DFT results

Sn2Ge9Si in P3m1 was studied in DFT (PBEsol), where its volume equals 24 Å³ per atom.